Computed values

## the reaction Ru(acac)* → Ru* + acac* on Ru(10-11), acac: acetylacetonate
optB88-vdW//rev-vdW-DF2 results
remark: this method puts whole depositions too far uphill; close to its periodic image, so may depend on the cell's size
reaction energy for separately adsorbed reactants and products: -0.17 eV

## the reaction NH* → H* + N* on Rh(111) precovered with 7.9 NH per nm², 1.01 nm² cell
RPBE//rev-vdW-DF2 results
remark: not checked against measurements
reaction energy for separately adsorbed reactants and products: 0.36 eV

## CH3NHCH2CH* → CH3NCH2CH* + H* on Ni/Si-terminated NiSi(111)
rev-vdW-DF2 results
remark: not checked against measurements
reaction energy for separately adsorbed reactants and products: -0.44 eV

## OH-covered Cu2O(100) (5.6 bridging OH per nm²), a model for native Cu oxide, reaction MoCl5 → MoCl4* + Cl*, 1.43 nm² cell
rev-vdW-DF2//r2SCAN+rVV10 results
remark: not checked against measurements; the product is barely a minimum
adsorbed-product state energy with respect to the isolated reactants: -1.39 eV

## the reaction CHCHCCHCHC* → CHCCHCHC* + CH* on Co(0001)
rev-vdW-DF2 results
remark: not checked against measurements
reaction energy for separately adsorbed reactants and products: -0.14 eV

## IrF6* + Zn* → IrF5* + ZnF* step on the (111) surface of Ir
rev-vdW-DF2 results
remark: this method puts whole depositions too far uphill
reaction energy for separately adsorbed reactants and products: -1.47 eV

## pristine Mo(110), reaction [C6H17N2Si]* + Mo(MeCp)(CO)2(NO) → [C6H17N2Si]Mo(MeCp)(CO)(NO)* + CO (Mo(MeCp)(CO)2(NO) = dicarbonyl(methylcyclopentadienyl)(nitrosyl)molybdenum) at a full inhibitor layer of bis(dimethylamino)dimethylsilane (bound by SiMe2(NMe2)2 → SiC6H17N2* + ½ H2; 2.0 per nm²), 1.54 nm² cell
rev-vdW-DF2//r2SCAN+rVV10 results
remark: not checked against measurements
adsorbed-product state energy with respect to the isolated reactants: 1.14 eV

## bare W(110), reaction Ti(NMe2)4 → Ti(NMe2)3* + NMe2* (Ti(NMe2)4 = tetrakis(dimethylamido)titanium), 1.13 nm² cell
RPBE//r2SCAN+rVV10 results
remark: not checked against measurements
adsorbed-product state energy with respect to the isolated reactants: 0.16 eV

## a-Al2O3 with an OH site density of 7.2 sites/nm², reaction [C5H7O2]* + Mo(C6H6)2 → [C5H7O2]Mo(C6H6)* + C6H6 at a full inhibitor layer of acetylacetone (enol) (bound by Hacac + OH* → C5H7O2* + H2O; 3.6 per nm²), less one molecule per cell,, 1.11 nm² cell
optB88-vdW//r2SCAN+rVV10 results
remark: not checked against measurements; a structure isn't fully relaxed; one patch of a glass that a learned potential made; the slab has a lower form
adsorbed-product state energy with respect to the isolated reactants: 0.22 eV
energy of the separated products relative to the separated reactants: 0.65 eV

## the reaction Al(C2H5)(Cp)* → Al(C2H5)* + (Cp)* on Al/Rh-terminated RhAl(110)
RPBE//rev-vdW-DF2 results
remark: this method puts whole depositions too far uphill
reaction energy for separately adsorbed reactants and products: -0.19 eV

## the reaction CHCHCHCHCHC* → CHCHCCHCHC* + H* on Si-terminated C49-TiSi2(021) (axes a < c < b)
RPBE//rev-vdW-DF2 results
remark: not checked against measurements; the surface itself rearranges
reaction energy for separately adsorbed reactants and products: -0.31 eV

## CH3CH2CH2CH* → CH3CH2CH2C* + H* on Co/Si-terminated CoSi(100)
optB88-vdW//rev-vdW-DF2 results
remark: not checked against measurements
reaction energy for separately adsorbed reactants and products: 0.20 eV

## SiBCN (amorphous, 8 at% H, model formula Si28B24N54C8H10), reaction B-N + H2 → B-H + H-N of one molecule with one B-N bond, at one 1.55 Å bond picked for a low transition state, with the attacked B bonded to 3 N, and the leaving N to 2 B and 1 Si at angles of 105° and 118° to the bond
rev-vdW-DF2 on r2SCAN+rVV10 geometries results
remark: the same calculation in r2SCAN+rVV10 missed its lab check on reaction energies; the glass is a bond-switching model; this glass's gap and easiest reactions may be those of defects
E(product) − E(empty glass) − E(free molecule): -1.02 eV

## a-SiO2 with an OH site density of 4.1 sites/nm², reaction [C8H10O2Si]H* + RuO4 → [C8H10O2Si]ORuO2(OH)* at a full inhibitor layer of trimethoxy(phenyl)silane (bound by SiPh(OMe)3 + H* → SiC8H11O2* + CH4O; 2.1 per nm²), less one molecule per cell,, 1.45 nm² cell
r2SCAN+rVV10 results
remark: not checked against measurements; one patch of a glass that a learned potential made; the reference layer relaxed to a lower form; the slab has a lower form
adsorbed-product state energy with respect to the isolated reactants: -1.72 eV

## TiN (100), bare, reaction Et2S → C4H9S* + H* (by C-H scission, with the H going to the surface's N; Et2S = diethyl sulfide), 1.16 nm² cell
rev-vdW-DF2//r2SCAN+rVV10 results
remark: not checked against measurements
adsorbed-product state energy with respect to the isolated reactants: 0.20 eV

## N2H4* + Cl* → NH2NH* + HCl* on the Mo/N-terminated β-Mo2N(001) surface
RPBE//rev-vdW-DF2 results
remark: not checked against measurements
reaction energy for separately adsorbed reactants and products: 1.31 eV

## the reaction SiH3Br* → SiH2Br* + H* on Si-terminated TiSi(210) (axes b < c < a)
rev-vdW-DF2 results
remark: not checked against measurements
reaction energy for separately adsorbed reactants and products: 0.02 eV

## the reaction Ti(CH2)(CH3)* → Ti(CH3)* + CH2* on Al-terminated Al3Ti(110)
optB88-vdW//rev-vdW-DF2 results
remark: this method puts whole depositions too far uphill
reaction energy for separately adsorbed reactants and products: 0.52 eV

## HfSiO4 glass, reaction Si-O + H2O → Si-OH + H-O of one molecule with one Si-O bond, at one 1.62 Å bond picked as typical, with the attacked Si bonded to 4 O, and the leaving O to 2 Si at an angle of 140° to the bond
r2SCAN+rVV10 results
remark: this method missed its lab check on reaction energies; a learned potential made the glass; other bonds change too; the search is unsure in glasses with a metal
E(product) − E(empty glass) − E(free molecule): 0.12 eV

## otherwise bare Si(001)-2×1 with a single-atomic-layer Ge termination, reaction PHC(CH3)3* → PC(CH3)3* + H* (decomposition of an adsorbed fragment; the group's H moves to a surface Ge atom that is three or more bonds from its site, and its P atom bonds to a surface Ge atom that is two bonds from its site) at the two atoms of one dimer (Ge-PHC(CH3)3 and Ge-H), 2.36 nm² cell
r2SCAN+rVV10 results
remark: not checked against measurements
net energy change on reaction, ΔE: 0.18 eV

## surface reaction cyclo[C(CH2CH3)(SiH3)CHCHCHCH](ads) → cyclo[C(CH2CH3)(SiH2)CHCHCHCH](ads) + H(ads) on IrSi(011) (Si termination, b < a < c setting)
RPBE//rev-vdW-DF2 results
remark: not checked against measurements
reaction energy for separately adsorbed reactants and products: -1.32 eV

## elementary step SiCl3* → SiCl2* + Cl* on Si-terminated MoSi2(10-11) (hexagonal phase)
optB88-vdW//rev-vdW-DF2 results
remark: not checked against measurements
reaction energy for separately adsorbed reactants and products: -0.79 eV

## Cl loss from Ta(NH2)Cl4* to give Ta(NH2)Cl3* and Cl* on the N-terminated (10-11) facet of epsilon-TaN
r2SCAN+rVV10//rev-vdW-DF2 results
remark: this method puts whole depositions too far uphill; a bond is so stretched that an adsorbate may be little more than its pieces
reaction energy for separately adsorbed reactants and products: -1.37 eV

## CHC(CF3)O* → CHC(CF2)O* + F* on Cu(111)
rev-vdW-DF2 results
remark: not checked against measurements
reaction energy for separately adsorbed reactants and products: 0.81 eV

## hydroxylated monoclinic ZrO2(-111), with 4.5 bridging OH per nm², reaction O-H* + Zr(NMe2)4 → O-Zr(NMe2)3* + HNMe2 (Zr(NMe2)4 = tetrakis(dimethylamido)zirconium), 1.33 nm² cell
r2SCAN+rVV10 results
remark: not checked against measurements
adsorbed-product state energy with respect to the isolated reactants: -3.37 eV
energy of the separated products relative to the separated reactants: -3.25 eV
energy required to desorb the gaseous product: 0.12 eV

## Al(CH3)ClI* → Al(CH3)I* + Cl* on the Al-terminated Al3Ta(110) surface
r2SCAN+rVV10//rev-vdW-DF2 results
remark: this method puts whole depositions too far uphill
reaction energy for separately adsorbed reactants and products: 0.49 eV

## hydrogen-free silicon oxycarbide glass with 9 atomic percent carbon (simulated as Si42C10O64), reaction Si-C + H2O → Si-OH + H-C of one molecule with one Si-C bond, mean over 3 typical bonds
r2SCAN+rVV10 results
remark: this method missed its lab check on reaction energies; the glass is a bond-switching model
E(product) − E(empty glass) − E(free molecule): 0.58 eV

## CH2C(CH)CH* ⟶ CH2C(C)CH* + H* dissociation on the mixed Ru/Si-terminated (110) facet of RuSi (CsCl type)
r2SCAN+rVV10//rev-vdW-DF2 results
remark: not checked against measurements
reaction energy for separately adsorbed reactants and products: 0.42 eV

## surface decomposition of CH2NH* to CHNH* + H* on the Al termination of θ-CuAl2(001)
optB88-vdW//rev-vdW-DF2 results
remark: not checked against measurements
reaction energy for separately adsorbed reactants and products: 0.82 eV

## SiF2N(CH3)2(a) → N(CH3)2(a) + SiF2(a) at the Si-terminated NbSi2(10-12) surface
optB88-vdW//rev-vdW-DF2 results
remark: not checked against measurements
reaction energy for separately adsorbed reactants and products: 0.37 eV

## amorphous WO3 with an OH density of 4.1 nm⁻², as a model of native W oxide, reaction MoF6 → MoF5* + F*, 1.46 nm² cell
ωB97M-V//r2SCAN+rVV10 results
remark: not checked against measurements; one patch of a glass that a learned potential made
adsorbed-product state energy with respect to the isolated reactants: -1.03 eV

## reaction Ni(CH3C(CH2)CH3)Cl* → NiCl* + CH3C(CH2)CH3* on Al/Ni-terminated NiAl(110)
r2SCAN+rVV10//rev-vdW-DF2 results
remark: this method puts whole depositions too far uphill
reaction energy for separately adsorbed reactants and products: 0.87 eV